orthorhombic Ag-Au-Sn compound AgAuSn8 (C222) was studied in DFT-r2SCAN, where its density equals 8.146 g/cm³, its mean distance to the nearest neighbour equals 2.898 Å, its lattice constant a equals 6.583 Å, its lattice constant b equals 11.97 Å, its lattice constant c equals 6.488 Å and its mean distance from Au to its 8 nearest neighbours equals 2.898 Å.